{"formula": "Ag2CuIn intermetallic", "sg": "P3m1, no. 156", "case": "pressure: 2.5 GPa", "xc": "DFT (r2SCAN)", "length of lattice vector a [angstrom]": 2.951, "c-axis lattice parameter [angstrom]": 8.995, "density ρ [g/cc]": 9.645, "mean nearest-neighbor separation [angstrom]": 2.746, "avg. NN distance at the In site (12 neighbors) [angstrom]": 2.908}
{"formula": "SnSi5Ge6", "sg": "P-4m2, no. 115", "xc": "HSEsol", "calculated minimum direct band gap [eV]": 0.809}
{"formula": "TiW2AlCo8 intermetallic", "sg": "P3m1, no. 156", "xc": "SevenNet-l3i5 (machine-learned potential)", "elastic stiffness c44 [GPa]": 39.67}
{"formula": "Mo6CoIr", "sg": "Pm-3", "case": "+1.5% biaxial strain in the (111) plane", "xc": "DFT (r2SCAN)", "density of electronic states g(E) within roughly 0.2 eV on either side of the Fermi level [states/eV per atom]": 0.994, "DOS spin polarization near EF [%]": -13.24, "largest single-site spin moment (m_max) [μ_B]": 1.880}
{"formula": "Mn3CoNi4 intermetallic", "sg": "Cmmm, no. 65", "xc": "MEAM (force field)", "remark": "doubtful: it relaxed to a cell whose proportions differ from the given one's by over 8%", "volume [Å^3/atom]": 11.5}
{"formula": "B35 iron germanide", "case": "ISPIN = 1", "xc": "TPSS", "energy relative to the ferromagnetically initialized state [meV per Fe atom]": 267.3}
{"formula": "Ni8GeSi7", "sg": "Cm, no. 8", "case": "(001) in-plane biaxial strain of +1.6%", "xc": "PET-OMAD-S (machine-learned potential)", "strain-induced change in total energy [meV atom⁻¹]": 3.762, "avg. in-plane stress (+ = tension) [GPa]": 3.103}
{"formula": "Fe4CoPd2Ni intermetallic", "sg": "R3m, no. 160", "xc": "DFT (LDA)", "ΔHf [eV/atom]": 0.16}